Calculated properties

At the r2SCAN meta-GGA level, a Zn atom (bonded to 4 O at 1.91 to 2.13 Å) in a-InGaZnO₄ at a low density of 4.75 g/cm³ (defect-free, quenched sample 2) (remark: such values missed their lab check; a learned potential made the glass) shows a ⁶⁷Zn NMR quadrupolar coupling parameter C_Q of 23.2 MHz and an EFG tensor asymmetry of 0.85.